Computed values

Task: estimate the revM11 result for Y₂O₂BrI (#99).
Answer: calculated maximum gap around the Fermi energy 9.071 eV and calculated HOMO-LUMO gap 9.071 eV

Q: What does DD-RSH-CAM+SOC give for a neutral O-site vacancy (next to 1 Ge and 2 Hf) in Hf₂SnGeO₈ (#10) (24-atom cell)?
A: The calculated maximum gap around the Fermi energy is 3.416 eV and the calculated HOMO-LUMO gap is 3.416 eV.

Task: estimate the HSE06 result for a neutral O-site vacancy (site 1 of 3) in ZrTi₂O₆ (#5) (36-atom cell).
Answer: calculated maximum gap around the Fermi energy 3.333 eV and calculated HOMO-LUMO gap 2.093 eV

Task: estimate the HSE06 result for N substituting for O (4-fold site) in NaC2O2 (P21/c) (12.5% N).
Answer: calculated maximum gap around the Fermi energy 1.849 eV, calculated HOMO-LUMO gap 1.849 eV, net magnetic moment of the simulation cell (spin only) 1 Bohr magnetons and largest atomic spin magnetic moment 0.333 Bohr magnetons

Q: What does evGW0@r2SCAN give for a neutral Hg-on-Se antisite defect in Na₂HgSe₂ (#139) (25-atom cell)?
A: The calculated maximum gap around the Fermi energy is 2.030 eV and the calculated HOMO-LUMO gap is 2.030 eV.

Q: What does M05 give for a neutral Pd-on-Se antisite defect in Ba₂PdSe (#166) (28-atom cell)?
A: The calculated maximum gap around the Fermi energy is 1.679 eV and the calculated HOMO-LUMO gap is 1.679 eV.

Q: What does PBEsol0 give for FeGa3 (P42/mnm)?
A: The calculated maximum gap around the Fermi energy is 1.538 eV and the calculated HOMO-LUMO gap is 1.538 eV.

Q: What does HISS give for F substituting for N in pyrite-type GeN2 (Pa-3) (1 in 16)?
A: The calculated maximum gap around the Fermi energy is 4.191 eV and the calculated HOMO-LUMO gap is 4.191 eV.